Calculated properties

| Compound | Symmetry | Functional | Result |
|---|---|---|---|
| tetragonal AgBe₂InTe₄ | I-4 | r²SCAN+rVV10 | formation energy -0.4 eV per atom |
| rhombohedral Na₂TiTeO₆ | R-3 | the RPA on the volume (on PBEsol's orbitals) | volume by the RPA 11.06 Å³ per atom |
| Cs3Rh8Te8 | C2/m | DFT (PBE) | formation energy -0.4 eV per atom |
| Mn3PtC | P4/mmm | DFT (r2SCAN) | volume 13 Å³ per atom |
| hexagonal Ti₃Cd₅B₄ | P-6m2 | DFT (r2SCAN) | density 7.25 g/cm³; energy above competing phases 9 meV/atom; cohesive energy 4.25 eV/atom; states at Fermi level 0.25 per eV per atom |
| tetragonal silver aluminum sulfide (AgAlS₂) | P-4m2 | hybrid DFT (HSE06) | net magnetic moment 0.0 μB per atom |
| triclinic LiBeAsO₃ | P-1 | hybrid DFT (HSE06) | formation energy -2.0 eV per atom |
| trigonal PbTh₂O₄F₂ | P-3m1 | DFT (r2SCAN) | density 9.27 g/cm³; energy above competing phases 55 meV/atom; cohesive energy 6.68 eV/atom |